Simulation summary

hybrid DFT (HSE06) run on oxygen vacancy near the Al2O3/Ge(001) interface, 0.6 Å into amorphous Al2O3 from interface 2 = lower (001) Ge face against Al2O3, 1 Al + 2 Ge coordinated site (remark: one site in one model; one charge is only metastable; includes a wider rearrangement of the stack; not converged with the cell's size; this method missed its lab check) finished: ε(0/-2) − E_VBM, Ge = 0.86 eV, depth of the (0/-2) transition level below the Ge conduction band edge = -0.19 eV, thermodynamic charge-state transition energy (0/-2) measured from the valence band top of amorphous Al2O3 = 3.11 eV, Ec − E(0/-2), amorphous Al2O3 = 2.32 eV